{"compound": "CaB6", "space_group": "Pm-3m", "method": "r²SCAN", "energy of formation [eV/atom]": -0.48, "experiment": "formation enthalpy -28.6 kcal/mol (298 K)"}
{"compound": "AlBAs2", "space_group": "I-42d", "method": "r²SCAN", "volume [Å³/atom]": 17.9}
{"compound": "Ti6Ta5NbN14", "space_group": "P1", "method": "r²SCAN", "energy of formation [eV/atom]": -1.57}
{"compound": "AuWTe4", "space_group": "P21/m", "system": "no spin", "method": "r²SCAN", "energy of formation [eV/atom]": 0.02}
{"compound": "Cs2CdSiSe4", "space_group": "C2/c", "method": "r2SCAN+rVV10", "volume [Å³/atom]": 33.2}
{"compound": "hexagonal Ga2SSe", "space_group": "P6_3mc", "method": "r2SCAN+rVV10 with the gap of HSE06, with independent particles", "film's extinction coefficient k at 248 nm": 1.56, "film's refractive index n at 248 nm": 3.64}
{"compound": "PtGe2", "space_group": "Fm-3m", "method": "r²SCAN", "shear modulus [GPa]": 12, "Young's modulus [GPa]": 34}
{"compound": "monoclinic As10HgSi5Zn4", "space_group": "C2", "method": "r2SCANh", "calculated band gap with spin-orbit coupling [eV]": 1.83, "density [g/cm³]": 5.14, "energy above competing phases [meV/atom]": 10}
{"compound": "HfTa4WGa4", "space_group": "P4/m", "method": "r2SCAN+rVV10", "density [g/cm³]": 13.84, "energy above competing phases [meV/atom]": 70, "cohesive energy [eV/atom]": 6.35, "states at Fermi level [per eV per atom]": 0.28}
{"compound": "cubic CoGaLiNb", "space_group": "F-43m", "system": "carriers: electrons", "method": "PBEsol, with HSE06's band energies", "electron mobility from full matrix elements, along the best axis [cm²/(V s)]": 15, "weighted electron mobility, the mobility times the density-of-states mass to the power 3/2 [cm²/(V s)]": 180, "momentum relaxation time of electrons [fs]": 24, "size of the Seebeck coefficient with 10¹⁸ electrons per cm³, by that model [μV/K]": 660, "acoustic phonons' share of the electrons' resistance, to the nearest 5% [%]": 20, "electrons' density-of-states mass on HSE06's bands [mₑ]": 5.27}
{"compound": "orthorhombic CaO5V2", "space_group": "Pmmn", "system": "temperature: 300", "method": "Boltzmann equation in r2SCAN+U", "mean width of the phonons, as a share of their frequency, in r2SCAN+U at 300 K [%]": 1.6, "share of the lattice thermal conductivity that is tunnelling between modes at 300 K by the Boltzmann equation in r2SCAN+U [%]": 4.72}
{"compound": "Ag3Au3Ge10P12", "space_group": "R3m", "method": "r2SCAN+rVV10", "volume [Å³/atom]": 19.8}
{"compound": "Ba2SiO3(TeO3)", "space_group": "P212121", "method": "HSE", "net moment [μB/atom]": 0.00}
{"compound": "triclinic B2BeO14Si3Sr4", "space_group": "P1", "method": "r²SCAN", "density [g/cm³]": 4.03, "energy above competing phases [meV/atom]": 68, "cohesive energy [eV/atom]": 6.30}
{"compound": "tetragonal Be4Cu", "space_group": "I4/m", "system": "spin-orbit: if heavy", "method": "r²SCAN", "logarithmic mean energy of the phonons that couple [meV]": 37.9, "London penetration depth without defects in r2SCAN, with any correction for spin-orbit coupling [nm]": 32, "coherence length without defects in r2SCAN, with any correction for spin-orbit coupling [nm]": 767, "spread of the superconducting gap over the Fermi surface in r2SCAN, with any correction for spin-orbit coupling [%]": 54, "product of λ and the phonons' mean square energy in r2SCAN, with any correction for spin-orbit coupling [meV²]": 1050}
{"compound": "CaYAs2", "space_group": "R-3m", "system": "spin-orbit: if heavy", "method": "linear response in r2SCAN", "electron-phonon coupling λ": 0.31}
{"compound": "cubic BaO3Th", "method": "r²SCAN", "bulk modulus [GPa]": 120}
{"compound": "Mn3NF3", "space_group": "Pm-3m", "method": "r2SCAN+U", "calculated band gap [eV]": 2.26}
{"compound": "triclinic Ag3BeCuSSe7Si2Zn", "space_group": "P1", "method": "r²SCAN", "calculated band gap [eV]": 1.66}
{"compound": "cubic Fe3Rh", "space_group": "Fm-3m", "method": "r²SCAN", "volume [Å³/atom]": 12.6}
{"compound": "tetragonal Ge2Mn2Na", "space_group": "I4/mmm", "method": "r2SCAN, by a search for non-collinear orders", "net moment with spins free to turn [μB per formula unit]": 0.00}
{"compound": "tetragonal TeTi2", "space_group": "P4/nmm", "method": "r2SCAN+rVV10", "energy of formation [eV/atom]": -0.53}
{"compound": "monoclinic Mg6Pd3Sn", "space_group": "C2/c", "system": "(10-2) surface plane", "method": "r²SCAN", "surface energy [J/m2]": 0.99}
{"compound": "BaPt4Si6P6", "space_group": "R-3", "method": "r2SCAN+rVV10", "volume [Å³/atom]": 16.7}
{"compound": "cubic O6Rb2SeW", "space_group": "P2_13", "system": "temperature: 300", "method": "Boltzmann equation in PET-OMat, on a structure that the potential relaxed and DFT didn't", "mean width of the phonons, as a share of their frequency, at 300 K by the Boltzmann equation in a learned potential [%]": 15.10}
{"compound": "tetragonal KMg2PSb", "space_group": "P4/nmm", "system": "(100) surface plane", "method": "r2SCAN+rVV10", "surface energy [J/m2]": 0.45}
{"compound": "tetragonal ClOSb", "space_group": "P4/nmm", "method": "r2SCAN+rVV10 with the gap of HSE06, with independent particles", "film's extinction coefficient k at 193 nm": 2.07, "film's refractive index n at 193 nm": 2.85}
{"compound": "hexagonal AuCs8In5Tl6", "space_group": "P6_3/m", "method": "HSE", "calculated least direct gap [eV]": 0.92, "calculated band gap with spin-orbit coupling [eV]": 0.56}
{"compound": "tetragonal Cu3ScTi", "space_group": "I4mm", "method": "G0W0 from r2SCAN", "lifetime of electrons at 2 eV by G0W0 [fs]": 3.4, "inelastic mean free path of electrons at 2 eV by G0W0 [nm]": 0.8, "inelastic mean free path of electrons at 5 eV by G0W0 [nm]": 0.3, "lifetime of holes at 2 eV by G0W0 [fs]": 6.5, "inelastic mean free path of holes at 2 eV by G0W0 [nm]": 1.8}
{"compound": "monoclinic BaF4OTi", "space_group": "Cc", "method": "r2SCANh", "energy of formation [eV/atom]": -3.90}
{"compound": "Sc2ZrN3", "space_group": "P-3m1", "method": "r²SCAN", "contrast of the reflectance between polarisations at 555 nm [points]": 0}
{"compound": "xenotime-type O4PSc", "system": "temperature: 300", "method": "r²SCAN", "lattice thermal conductivity along c at 300 K by the Boltzmann equation in r2SCAN [W/(m K)]": 22.13}